crystal	symmetry	case	method	remark	result	experiment
ZnSiAs2	No. 160	-	DFT (LDA)	-	electronic density of states near the Fermi level (within about 0.2 eV) 0.153 states/eV per atom; average v_F 4.366 10⁵ m/s	-
Ag-Pd compound Ag3Pd	No. 221	-	rev-vdW-DF2	-	volume 16.5 Å³/atom	-
zinc germanide ZnGe	No. 2	same cell size and shape as AlGe	DFT-r2SCAN	-	electronic density of states near the Fermi level (within about 0.2 eV) 0.473 states/eV per atom; average v_F 7.121 10⁵ m/s; unscreened plasma energy averaged over polarisation directions 6.141 eV; directionally averaged resistivity–mean free path product 11.22 10⁻¹⁶ Ω m²	-
Ga2AgNaS2Te2	No. 5	same cell size and shape as NaAgAl2S2Te2	DD-RSH-CAM	-	calculated smallest valence-to-conduction band gap at the same k-point 2.610 eV	-
ordered RbGaSe0.5Te1.5	No. 5	-	DFT-PBEsol	-	calculated band gap 1.40 eV	-
RbAgBr2	R-3m	-	DFT-r2SCAN	-	static dielectric constant ε_0 8.0	-
Ta-Ti-Rh-Al compound TaTiRh4Al6	No. 139	-	SCAN	-	electronic density of states near the Fermi level (within about 0.4 eV) 0.320 states/eV per atom	-
Ir-Cu-Al compound Ir2CuAl	No. 99	-	DFT-PBEsol	-	lowest Γ-point phonon frequency excluding acoustic modes (imaginary reported as negative) 104.8 cm⁻¹	-
ordered In0.5Al0.5P0.25As0.75	No. 8	-	DFT-PBEsol	doubtful	orientationally averaged electronic relative permittivity ε_r,∞ 11.01; zero-frequency electronic refractive index (directional average) 3.318	-
Hf3PtS3Se5	P3m1	+1% biaxial strain in the (0001) plane	HISS+SOC	-	calculated band gap 0.98 eV	-
ordered Hg0.25Zn0.75S0.5Se0.5	No. 25	-	BEEF-vdW	-	calculated band gap 0.61 eV	-
ordered Cd0.4Mg0.6S0.2Se0.8	No. 160	-	MACE-MPA-0 (machine-learned potential)	-	lowest Γ-point phonon frequency excluding acoustic modes (imaginary reported as negative) 28.01 cm⁻¹	-
CaMnCl6	C2	-	DFT-HSE06	-	calculated band gap 2.03 eV	-
Ga4AlAs5	Imm2	-	DFT-r2SCAN	without LO-TO splitting	highest phonon wavenumber at q = 0 (without LO–TO splitting) 365 cm⁻¹	-
V3NbTa2AsP5	No. 8	-	vdW-DF3-opt2	-	electronic density of states near the Fermi level (within about 0.4 eV) 0.363 states/eV per atom	-
WMoSiGe3	Cm	-1% uniaxial strain along [100]	DFT-HSE06	-	calculated band gap 0.00 eV	-
ordered Cd0.25Zn0.75Te	No. 115	(001) in-plane biaxial strain of +0.8%	DFT-PBEsol	doubtful	static dielectric constant ε_0 11.8	-
Ge3S2Se2Te2	No. 156	-	rVV10	-	volume 24.5 Å³/atom	-
VWIrAu	Pmmm	-	DFT-PBEsol	-	ρ(300 K) 19.6 micro-ohm cm	-
HfRb2Cl4Br2	No. 87	-	AM05	doubtful: it includes the strain energy of another functional's geometry	ΔH_f -1.87 eV/atom	-
lanthanum nickel silicide LaNiSi	No. 109	-	DFT-PBEsol	-	calculated band gap 0.00 eV	band gap = 0 eV (a metal, no gap)
La-Y-Ga-In compound LaYGaIn	No. 216	-	DFT (LDA)	-	ΔH_f -0.56 eV/atom	-
NbPtIn	F-43m	-	GW (G0W0 from r²SCAN)	-	calculated smallest valence-to-conduction band gap at the same k-point 1.029 eV	-
ordered In0.5Sc1.5NAs	No. 156	-	DFT-HSE06	without LO-TO splitting	highest phonon wavenumber at q = 0 (without LO–TO splitting) 648 cm⁻¹	-
Sr-Mg-Zn compound SrMg2Zn2	No. 12	-	DFT-HSE06	-	ΔH_f -0.12 eV/atom	-
ScInN2	R-3m	-	BLYP	-	ΔH_f -0.70 eV/atom	-
1T-SiTe2	-	-	r²SCAN+D3(BJ)	-	unit-cell parameter a 3.778 Å; unit-cell parameter c 6.750 Å; mass density 5.638 g cm⁻³; mean NN distance 2.709 Å; average distance between Te and its 3 nearest neighbours 2.709 Å	SiTe2 (CdI2 type, P-3m1): density = 4.39 g/cm³ (pycnometry)
titanium nitride Ti4N	No. 221	-	PET-OMAD-S (machine-learned potential)	-	polycrystalline longitudinal sound velocity 6.974 km/s; speed of sound (shear waves, polycrystal) 3.619 km/s; θ_D from the mean sound velocity 500.3 K	-
potassium lanthanum barium fluoride KLaBaF6	No. 174	same cell size and shape as KLaPbF6	DFT-PBEsol	-	calculated band gap 6.73 eV	-
Cs-In compound CsIn2	No. 74	-	WC	doubtful: it includes the strain energy of another functional's geometry	ΔH_f -0.12 eV/atom	-
ZnSc2Au	Fm-3m	-	r²SCAN+SOC	-	electronic density of states near the Fermi level (within about 0.2 eV) 0.585 states/eV per atom; average v_F 4.611 10⁵ m/s	-
AlAgSeTe	No. 24	-	DFT-r2SCAN	-	lowest Γ-point phonon frequency excluding acoustic modes (imaginary reported as negative) 25.55 cm⁻¹; isotropic average of the lattice thermal conductivity tensor at room temperature 0.817 W/m·K; isotropic average of the lattice thermal conductivity tensor at room temperature in the absence of isotopic disorder 0.819 W/m·K	-